We ran r2SCAN meta-GGA on trigonal Ru2AlSi2 (No. 164) and found that its heat of formation is -0.4 eV per atom.
We ran r2SCAN meta-GGA on rhombohedral Zr3O (No. 167) and found that its heat of formation is -1.5 eV per atom.
We ran r²SCAN+rVV10 on rhombohedral NaSn2Sb2 (No. 166) and found that its heat of formation is -0.2 eV per atom.
We ran r2SCAN meta-GGA on cubic Sc3TlB (No. 221) and found that its heat of formation is -0.4 eV per atom.